Simulation summary

In2FeS4 [Fd-3m, no. 227], substitutional Co impurity at the In site (Co_In), 25% Co | PBE | a 10.38 Å | mean distance between the dopant and its 6 nearest neighbours 2.379 Å | change in cell volume per atom -8.008 %
alpha-quartz SiO2 [P3221, no. 154], substitutional Ga impurity at the Si site (Ga_Si), 1 in 9 | PBE | a 5.131 Å | cell length c 5.552 Å | mean distance between the dopant and its 4 nearest neighbours 1.829 Å | change in cell volume per atom 3.618 %
NiTiSi2 [Pmmm, no. 47], substitutional Fe impurity at the Ni site (Fe_Ni), 1 in 8 | PBEsol | a 3.507 Å | lattice constant b 3.733 Å | cell length c 3.800 Å | mean distance between the dopant and its 12 nearest neighbours 2.579 Å | change in cell volume per atom 0.069 %
Li2Na2TeSe [R3m, no. 160], substitutional Zn impurity at the Na site (Zn_Na) (next to 6 Li, 1 Se and 3 Te), 12.5% Zn | PBEsol | a 4.690 Å | cell length c 23.10 Å | mean distance between the dopant and its 10 nearest neighbours 3.117 Å | change in cell volume per atom -1.094 %
WHfO5 [Pmma, no. 51] | PBEsol | a 7.365 Å | lattice constant b 3.822 Å | cell length c 6.212 Å
Sb2TeSe [P3m1, no. 156] | PBE+D3(BJ) | a 4.196 Å | cell length c 22.68 Å
BeGeP2 [I-42d], Al substituting for Be, 1 in 8 | PBEsol | a 5.218 Å | cell length c 10.41 Å | mean distance between the dopant and its 4 nearest neighbours 2.334 Å | change in cell volume per atom 1.802 %
AlGa2ScN4 [P3m1, no. 156], substitutional Mg impurity at the Sc site (Mg_Sc), 1 in 4 | PBE | a 3.247 Å | cell length c 10.62 Å | mean distance between the dopant and its 4 nearest neighbours 2.062 Å | change in cell volume per atom -0.549 %
CuZrSi2 [P4/nmm, no. 129], substitutional As impurity at the Si site (As_Si) (4-fold site), under -1% of biaxial strain in the (001) plane (on the ordered crystal's own axes), 1 in 16 | PBE | a 3.673 Å | cell length c 9.231 Å | mean distance between the dopant and its 4 nearest neighbours 2.491 Å | change in cell volume per atom 0.561 %
AlIn2P2As [Imm2, no. 44] | PBE | a 4.163 Å | lattice constant b 12.42 Å | cell length c 5.882 Å | ρ_calc 4.296 g/cc | mean NN distance 2.465 Å | shortest interatomic contact 2.380 Å
Nb2Ta2AsP3 [Cm, no. 8], substitutional Hf impurity at the Nb site (Hf_Nb) (site 1 of 2), 25% Hf | r2SCAN | a 12.06 Å | lattice constant b 3.376 Å | cell length c 6.747 Å | mean distance between the dopant and its 6 nearest neighbours 2.598 Å | change in cell volume per atom 1.425 %
SnS2 [I41/amd, no. 141], substitutional P impurity at the S site (P_S), 1 in 16 | r2SCAN | a 7.407 Å | cell length c 10.48 Å | mean distance between the dopant and its 3 nearest neighbours 2.584 Å | change in cell volume per atom 1.328 %
HfSrO2F2 [R3m, no. 160] | PBE | a 3.791 Å | cell length c 19.59 Å | ρ_calc 6.868 g/cc | mean NN distance 2.189 Å | average distance between Sr and its 8 nearest neighbours 2.541 Å
CoPtNi2Si4 [Pm], Ga substituting for Si (site 2 of 4), 12.5% Ga | r2SCAN | a 5.240 Å | lattice constant b 3.313 Å | cell length c 5.887 Å | mean distance between the dopant and its 8 nearest neighbours 2.521 Å | change in cell volume per atom 1.246 %
Ge7Si [C2/m, no. 12] | PBEsol | a 11.28 Å | lattice constant b 7.995 Å | cell length c 8.004 Å
NiCo3Si8 [Pm-3m, no. 221], substitutional Cu impurity at the Co site (Cu_Co), 1 in 6 | PBEsol | a 5.345 Å | mean distance between the dopant and its 8 nearest neighbours 2.380 Å | change in cell volume per atom 1.286 %
Sb4S3Te3, 2D form | PBEsol | a 4.043 Å | lattice constant b 6.970 Å | thickness t measured between outermost atomic centres 7.191 Å
In4BaSi3 [P4/mmm, no. 123], substitutional As impurity at the Si site (As_Si) (8-fold site), 16.7% As | PBE | a 4.743 Å | cell length c 9.521 Å | mean distance between the dopant and its 8 nearest neighbours 3.025 Å | change in cell volume per atom 1.665 %
Ba2NbTiO6 [P4/mmm], N substituting for O (next to 2 Ti), 1 in 24 | PBEsol | a 5.708 Å | cell length c 4.047 Å | mean distance between the dopant and its 2 nearest neighbours 1.939 Å | change in cell volume per atom 0.275 %
Ga3AsSb2 [I-4m2, no. 119], substitutional Sn impurity at the As site (Sn_As), 1 in 5 | r2SCAN | a 4.260 Å | cell length c 17.94 Å | mean distance between the dopant and its 4 nearest neighbours 2.637 Å | change in cell volume per atom 1.444 %
Pb2TeS [P4/mmm], Sb substituting for Te, 1 in 8 | PBEsol | a 4.380 Å | cell length c 6.190 Å | mean distance between the dopant and its 6 nearest neighbours 3.059 Å | change in cell volume per atom -0.737 %
high-temperature tetragonal NbPO5, substitutional As impurity at the P site (As_P), 1 in 4 | PBEsol | a 6.505 Å | cell length c 4.057 Å | mean distance between the dopant and its 4 nearest neighbours 1.685 Å | change in cell volume per atom 1.800 %
Zn4S3Se [P3m1, no. 156] | PBEsol | a 3.832 Å | cell length c 12.56 Å
SiGe [Pmm2, no. 25], substitutional Bi impurity at the Ge site (Bi_Ge) (next to 4 Si), 1 in 16 | PBE | a 3.988 Å | lattice constant b 8.005 Å | cell length c 5.662 Å | mean distance between the dopant and its 4 nearest neighbours 2.689 Å | change in cell volume per atom 2.301 %